A surface W atom (bonded to 10 W, and to I of the adsorbate; level with the adsorbate-free surface's top heavy atom; one of 4 alike) beside reacted SiH2I2 (split into SiH2 (on W) and 2 × I (on W)) on bare W(110) slab (coverage 0.88 per nm²) was studied in r2SCAN on r2SCAN+rVV10 geometries (remark: other products may be lower), where its ground-state QTAIM charge of W equals 0.06 e and its Bader charge on W in the core-hole state, including the charge of the hole equals -0.52 e.
A W atom (bonded to O and 4 Cl, and to O of the surface) of intact adsorbed WOCl4 on a-Al₂O₃ (7.2 OH/nm²) (coverage 0.90 per nm²) was studied in r2SCAN on r2SCAN+rVV10 geometries (remark: one small patch, and a learned potential made the glass; the surface is metastable, as it has a lower form; a bond of the surface opens; less sure, as electrons probably drifted into a level that the hole pulls down), where its Bader charge on W in the core-hole state, including the charge of the hole equals 2.37 e and its Bader electron gain ΔN of the adsorbate in response to core ionization (overestimates the transferred charge) equals 0.22.
Within DFT (r2SCAN), W on Al's site at the antiphase boundary on (110) in RuAl (#221) (with a shift of 1/2[1-11], after sliding sideways from the ideal structure) is found to have a tungsten Bader net charge at the nearest site to the fault plane of 0.67 e, a nearest-neighbour distance of W at the site closest to the fault plane of 2.536 angstrom, a W nearest-neighbour distance far from the fault plane of 2.593 angstrom and a V_rel (far from the fault) of 3.4 Å³.
A W atom (in C6O6W; bonded to 6 C) of reacted W(CO)6 (inserted into a surface Si-N bond) on amorphous Si₃N₄ surface with 4.3 NH₂ and 4.3 NH groups per nm² (coverage 0.86 per nm²) was studied in r2SCAN on r2SCAN+rVV10 geometries (remark: one small patch, and a learned potential made the glass; the surface is metastable, as it has a lower form; other products may be lower), where its ground-state QTAIM charge of W equals 1.56 e, its Bader charge on W in the core-hole state, including the charge of the hole equals 1.28 e and its Bader electron gain ΔN of the adsorbate in response to core ionization (overestimates the transferred charge) equals 0.15.
W on Cu's site at the coherent twin boundary on (111) in Cu (Fm-3m) was studied in DFT (r2SCAN), where its tungsten Bader net charge at the nearest site to the fault plane equals 0.59 e, its nearest-neighbour distance of W at the site closest to the fault plane equals 2.563 angstrom, its Bader charge on W in the bulk-like region far from the fault equals 0.58 e, its W nearest-neighbour distance far from the fault plane equals 2.564 angstrom and its V_rel (far from the fault) equals 5.8 Å³.
Within r2SCAN on r2SCAN+rVV10 geometries, a W atom (bonded to 6 C) of intact adsorbed W(CO)6 on Mo(110) with one threefold-site O atom per two top-layer Mo atoms (2×1 periodicity) (coverage 0.89 per nm²) (remark: at best metastable, as a reacted form is lower) is found to have a ground-state QTAIM charge of W of 1.58 e, a Bader charge on W in the core-hole state, including the charge of the hole of 1.29 e and a Bader electron gain ΔN of the adsorbate in response to core ionization (overestimates the transferred charge) of 0.73.
A W atom (bonded to 3 O at 1.98 to 2.39 Å and 7 W at 2.75 to 3.31 Å; in the electrode's outer plane that the polarization points away from) in a stack of orthorhombic Hf₀.₅Zr₀.₅O₂ sandwiched between W(001) electrodes with 6.0 additional O atoms/nm² was studied in DFT (r2SCAN) (remark: one small model of the interface; the stack has a lower, rebuilt form), where its ground-state QTAIM charge of W equals 1.00 e.
isolated W atom on defective free-standing ML GaSe (one V_Se, upper face) (where it lands from below) was studied in r2SCAN+rVV10, where its electrons lost by W according to Bader charge analysis equals 0.89 e, its Hirshfeld moment on W equals 1.40 μB, its total magnetic moment equals 2 μB, its nearest-neighbor W–Se distance equals 2.45 angstrom and its nearest-neighbor W–Ga distance equals 2.47 angstrom.
A W atom (bonded to 2 Si at 2.48 to 2.52 Å and 10 W at 2.67 to 3.15 Å; in the electrode's outer plane) in a stack of amorphous SiO₂ sandwiched between W(110) electrodes with 1.8 additional O atoms/nm² was studied in DFT (r2SCAN) (remark: one small model of the interface; the stack has a lower, rebuilt form), where its ground-state QTAIM charge of W equals 0.03 e.
Vacancy-assisted W migration in TaSi₂ (#180) (on Ta's site, paired with a vacancy of Ta) was studied in DFT (r2SCAN), where its QB(W, TS) from Bader charge analysis equals 0.23 e, its m_W at the TS equals 0.0 μB, its relaxation volume at the saddle point equals -1.9 Å³ and its minimum W-Si distance at the transition state equals 2.43 angstrom.
An interstitial W atom in Ta₄N₃ (#139) (an ordered alloy) was studied in DFT (r2SCAN), where its QTAIM atomic charge q(W) equals -0.20 e, its W magnetic moment equals 0.0 μB, its trace of the relaxation volume tensor equals 20.2 Å³, its shortest W-N interatomic distance equals 2.28 angstrom and its shortest W-Ta interatomic distance equals 2.38 angstrom.
Within DFT (r2SCAN), vacancy-assisted W migration in IrO₂ (#136) (on Ir's site, paired with a vacancy of Ir) is found to have a tungsten Bader net charge in the minimum-energy state of 3.03 e, a magnetic moment of W in the lowest-energy state of 0.0 μB, a relaxation volume in the lowest-energy state of -0.2 Å³ and a d_min(W-O) in the lowest-energy configuration of 1.78 angstrom.